[r²SCAN] RbBiMo2O8 [Pccm]: ρ = 5.33 g cm⁻³, E_compound − E_competing phases = 7 meV atom⁻¹, cohesive energy = 5.13 eV atom⁻¹